DFT results

Calculations on monoclinic Bi4AuPd (P21/c, No. 14) with r²SCAN+SOC yield a computed bandgap energy of 0.00 eV.